Calculations on Y2ON in R-3m with linear response in r2SCAN yield a total EPC strength of 0.43.

Calculations on CaRu2P2 in I4/mmm with linear response in r2SCAN yield a total EPC strength of 0.29.

With linear response in PBEsol, we obtain for LiAgBe4 in F-43m a total EPC strength of 0.21.

With linear response in PBEsol, we obtain for Pd2ZnSb in Fm-3m a total EPC strength of 0.73.

With linear response in PBEsol, we obtain for LiTi2In3 in P4/mmm a total EPC strength of 0.29.

Calculations on Sr3Al2Ge2 in Immm with linear response in PBEsol yield a total EPC strength of 0.24.

Calculations on NaTl-type LiZn in Fd-3m with linear response in PBEsol yield a total EPC strength of 0.42.

With linear response in r2SCAN, we obtain for SnNb2S4 in R-3m a total EPC strength of 1.14.